Calculated properties

Formula, Symmetry, Case, Functional, Remark, Density of states within about 0.2 eV of the Fermi energy [states/eV per atom]
PtTa, P4/mmm, "(101)-oriented surface, 13.8 Å film", r²SCAN, -, 0.635
PdYBC, P4/nmm, -, r2SCAN+D3(BJ), -, 0.190
Ca3Sr2Ba, P4/mmm, "(110)-oriented surface, 9.7 Å film", r2SCAN+SOC, -, 1.487
AlB2-type BaGa2, P6/mmm, "(11-20) surface, 17.5 Å film", PBEsol, -, 0.848
Zr4CN3, P-3m1, -, PBEsol, -, 0.273
PtRh4Ta5, P4/mmm, "(110)-oriented surface, 8.0 Å film", PBEsol, -, 0.990
Ti2NbC3, P-3m1, -, LDA, -, 0.283
Sc6Au5Ga, Cmmm, "(010) surface, 14.3 Å film", vdW-DF3-opt1, doubtful, 0.724
NbMo2, I4/mmm, "(110) surface, 11.2 Å film", HISS, doubtful, 0.565
Al2AgTi, P4mm, "(110)-oriented surface, 8.4 Å film", PBEsol, -, 0.676
Zn4Rh2Y, P42/mnm, "(100)-oriented surface, 11.0 Å film", r²SCAN, -, 0.324
Ta2Zr4C5, C2/m, "(010)-oriented surface, 9.7 Å film", BLYP, -, 0.637